LDA gives orthorhombic ordered CsPbBr2.5I0.5 [Cmmm] (under biaxial strain of +1.6% in the (010) plane) an energy relative to the unstrained cell of 3.715 meV/atom and a mean in-plane stress, positive in tension of 0.899 GPa.

MACE-MPA-0 (machine-learned potential) predicts that tetragonal ordered PbHf0.5Zr0.5O3 [P4/mmm] has a volume of 14.6 Å³ per atom.

PW91 gives monoclinic FeCo2 [C2/m] (under biaxial strain of +3% in the (001) plane) a density of states within about 0.2 eV of the Fermi level of 1.031 states/eV per atom, a spin polarisation near the Fermi level of -71.03 % and a largest spin moment on one atom of 2.583 μB.

PBEsol gives monoclinic SrLa2P2Cl2 [Cc] an electron effective mass of 1.38 electron masses.

r2SCAN predicts that a 2D sheet of ordered Cd0.5Hg0.5Br2 (uniaxial strain of +3.2% in the sheet plane, transverse to the shortest primitive vector) has an electron affinity of 4.83 eV.

PBEsol predicts that tetragonal KScF4 [I-4m2] has a lowest optical phonon at the zone centre (negative if imaginary) of -145.0 cm⁻¹.

SevenNet-l3i5 (machine-learned potential) predicts that Mg2Zn2SSe3 [Pm] has a volume of 24.4 Å³ per atom.

r2SCAN gives rhombohedral In6GaPAs6 [R3m] a volume of 27.3 Å³ per atom.